Calculated properties

## Ca5LaIn6 (space group Cmmm)
r2SCAN results
reflectance at 450 nm: 61 %
reflectance at 550 nm: 58 %
reflectance at 633 nm: 61 %
reflectance at 650 nm: 62 %

## orthorhombic intermetallic NbCuSn (space group Pnma)
r2SCAN results
reflectance at 450 nm: 47 %
reflectance at 550 nm: 51 %
reflectance at 633 nm: 51 %
reflectance at 650 nm: 52 %

## cubic intermetallic NbCo4Ga (space group F-43m)
r2SCAN results
reflectance at 450 nm: 55 %
reflectance at 550 nm: 57 %
reflectance at 633 nm: 60 %
reflectance at 650 nm: 61 %

## tetragonal Ta4CuGe (tantalum copper germanide) (space group P4/mcc)
r2SCAN results
reflectance at 450 nm: 52 %
reflectance at 550 nm: 54 %
reflectance at 633 nm: 53 %
reflectance at 650 nm: 53 %

## Ba2RhPd3Sn4 (space group P-4m2)
r2SCAN results
reflectance at 450 nm: 40 %
reflectance at 550 nm: 59 %
reflectance at 633 nm: 62 %
reflectance at 650 nm: 62 %

## hexagonal intermetallic LaPt2Sn (space group P6_3/mmc)
r2SCAN results
reflectance at 450 nm: 39 %
reflectance at 550 nm: 33 %
reflectance at 633 nm: 49 %
reflectance at 650 nm: 51 %

## cubic intermetallic Mg4Bi3 (space group I-43d)
r2SCAN+rVV10 results
reflectance at 450 nm: 55 %
reflectance at 550 nm: 52 %
reflectance at 633 nm: 54 %
reflectance at 650 nm: 54 %

## Pd8GeSb2 (space group Immm)
r2SCAN results
reflectance at 450 nm: 53 %
reflectance at 550 nm: 57 %
reflectance at 633 nm: 60 %
reflectance at 650 nm: 61 %